When rhombohedral HgGaSbTe(11-20) surface (R3m, #160) (4.4-Å-thick slab) is calculated with hybrid DFT (HSE06), the calculated lowest direct band-gap energy E_dir is 2.176 eV. We ran DFT (r2SCAN) on neutral antisite aluminum on the titanium sublattice (6-fold site) in trigonal Ti3Al3Si2C4 (P-3m1, #164) (48-site supercell) and found that its average outward relaxation of the first-neighbor shell around the defect is 0.004 Å. When a neutral vacancy on the gold sublattice in cubic Sr2AuSb (Fm-3m, #225) (32-site supercell) is calculated with r2SCAN+D4 (remark: doubtful), the calculated largest Eg near the Fermi energy is 0.648 eV. When orthorhombic Zn2NBr(100) surface (Pna2_1, #33) (6.2-Å-thick slab) is calculated with vdW-DF-cx (remark: doubtful: it includes the strain energy of another functional's geometry), the surface energy is 0.82 J/m². We ran DFT (r2SCAN) on trigonal Fe7Co2(10-10) surface (P-3m1, #164) (3.4-Å-thick slab) and found that its surface energy is 2.73 J/m². When orthorhombic Ta6Cr5Mn(001) surface (Immm, #71) (6.5-Å-thick slab) is calculated with rMS-RPBEl, the DOS within ~0.2 eV of EF is 1.078 states/eV per atom and the highest spin moment of any atom is 2.232 Bohr magnetons. When a neutral Ta interstitial in TiHfTaSe6 (P3m1) (36-atom cell) is calculated with HSE06+D3(BJ), the DOS within ~0.4 eV of EF is 0.283 states/eV per atom. When Bi substituting for Te (next to 4 Zn) in MgCdZn2Te4 (P3m1) (1 in 16) is calculated with DFT (LDA) (remark: doubtful), the cell spin magnetic moment is 0.006 Bohr magnetons and the highest spin moment of any atom is 0.002 Bohr magnetons.